Simulation summary

At the r²SCAN level, Hf$_{2}$AuAl$_{2}$ in C2/m shows a unscreened plasma energy of free electrons of 3.30 eV, a least unscreened plasma energy over polarisations of 2.90 eV, a lowest plasmon of 16.22 eV, a plasmonic quality −ε1/ε2 at 633 nm of 0.03, a sunlight absorbed by an opaque piece of 44 % and a daylight through a 10 nm film of 29 %. According to r2SCAN+rVV10, Y$_{4}$Se$_{2}$S in R$\bar{3}$m has a unscreened plasma energy of free electrons of 3.12 eV, a least unscreened plasma energy over polarisations of 2.68 eV, a lowest plasmon of 12.35 eV, a plasmonic quality −ε1/ε2 at 633 nm of 0.44, a sunlight absorbed by an opaque piece of 47 % and a daylight through a 10 nm film of 54 %. At the r²SCAN level, Li2AgSn in F-43m shows a unscreened plasma energy of free electrons of 6.59 eV, a lowest plasmon of 2.24 eV, a width of clear window above plasmon of 0.43 eV, a plasmonic quality −ε1/ε2 at 633 nm of 3.3, a sunlight absorbed by an opaque piece of 30 % and a daylight through a 10 nm film of 88 %. According to r²SCAN, La2Pd3GaSn4 in P-4m2 has a unscreened plasma energy of free electrons of 4.34 eV, a least unscreened plasma energy over polarisations of 2.68 eV, a lowest plasmon of 12.58 eV, a plasmonic quality −ε1/ε2 at 633 nm of 0.17, a sunlight absorbed by an opaque piece of 43 % and a daylight through a 10 nm film of 27 %.